Simulation summary

compound; space group; system; theory; result; experiment
ordered Ga₀.₅Al₀.₅N; Pmc2₁; -; DFT-LDA; hole mass (harmonic mean over directions) 0.607 m_e; -
Co1 In1 O2; P4₁2₁2; -; PBE+U; volume 15.4 Å³/atom; -
2H-SiC; -; initially wurtzite; DFT (PBEsol); theoretical smallest direct gap 3.848 eV; SiC (cubic, F-43m): smallest direct gap = 6.0 eV (300 K)
eta carbide (Fe₂C); -; (100)-plane biaxial strain: +3%; BLYP; "density of states within about 0.2 eV of the Fermi level 0.825 states/eV per atom; spin polarisation near the Fermi level -56.21 %; largest spin moment on one atom 1.662 μB"; -
N1 V1; P6̄m2; lattice fixed to that of TaN; PET-OMAD-S (machine-learned potential); lowest optical phonon at the zone centre (negative if imaginary) 261.8 cm⁻¹; -
Ca6 O8 Zr1; Fm3̄m; -; SevenNet-0 (machine-learned potential); "longitudinal speed of sound in a polycrystal 7.192 km/s; transverse speed of sound in a polycrystal 4.156 km/s; elastic Debye temperature 558.0 K"; -
O2 Pb1 Se1 Zr1; P4/mmm; -; DFT (PBE); mean electron mass 0.14 m_e; -
Sc3InAl2N6; Amm2; -; r2SCAN meta-GGA; volume 12.5 Å³/atom; -